Calculations on AgMg4V3O12 (I-42d) (temperature: 300) with Boltzmann equation in PET-MAD, on a structure that the potential relaxed and DFT didn't yield an off-diagonal fraction κ_OD/κ_L at 300 K (phonon Boltzmann transport, MLFF) of 23.60 %, a relative weight of the four-phonon channel in the scattering of phonons that carry heat, from MLIP-based Boltzmann transport at 300 K of 4.2 %, a phonon mean free path at 50% cumulative lattice thermal conductivity at 300 K (BTE, machine-learning potential) of 36.9 nm, an a-axis lattice thermal conductivity at 300 K (BTE, machine-learned potential) of 3.55 W m-1 K-1, a lattice thermal conductivity κ_b at 300 K from BTE calculations with an ML potential of 3.55 W m-1 K-1 and a κ_L,c(300 K) from MLIP + phonon BTE of 2.56 W m-1 K-1. Calculations on PdBa4As2 (No. 122) (temperature: 300) with r2SCAN+rVV10 yield a maximum directional lattice thermal conductivity at 300 K from the Boltzmann transport equation with r2SCAN of 1.10 W m-1 K-1, an average lattice thermal conductivity κ_L at 300 K without isotope scattering (Boltzmann transport equation, r2SCAN) of 0.98 W m-1 K-1, a τ_4ph⁻¹/τ_tot⁻¹ for heat-carrying modes (r2SCAN-BTE, T = 300 K) of 7.8 %, a thermal-conductivity-weighted median phonon mean free path at 300 K from r2SCAN BTE calculations of 18.4 nm, an aa component of the lattice thermal conductivity tensor at 300 K (BTE with r2SCAN force constants) of 0.91 W m-1 K-1 and a κ_ph(300 K) parallel to b from the Peierls–Boltzmann equation at the r²SCAN level of 0.91 W m-1 K-1.